Within r²SCAN, Ga3RuCaLi (R3m) is found to have a calculated energy band gap of 0.00 eV. Within r²SCAN, LuGa2AlO6 (R-3) is found to have a CBM effective mass of 0.35 m_e. Pd7Ga (Fm-3m) was studied in PBEsol, where its resistivity ρ at 300 K equals 17.7 μΩ-cm. Within PBEsol, GaAl3In2P4Sb2 (Cm) is found to have a G_Hill of 33.08 GPa, an E_VRH of 84.74 GPa, a highest phonon frequency at q = 0 for the cell used in the calculation of 414.1 cm⁻¹, a mixing energy relative to InGa2P2Sb and InAl2P2Sb in the Cm structure of 1.831 meV per atom, a VRH Poisson's ratio of 0.281 and an empirically estimated Vickers hardness of 4.994 GPa.